First-principles data

Q: What does r²SCAN on r²SCAN+rVV10 geometries give for reacted HCl (split into Cl (on In) and H (on P)) on bare (110) face of InP (adsorbed at a surface density of 0.68 × 10¹⁴ per cm²) (remark: other products may be lower)?
A: The vacuum level (VL) shift due to the adsorbate, referenced to the adsorbate-free surface is 0.29 eV.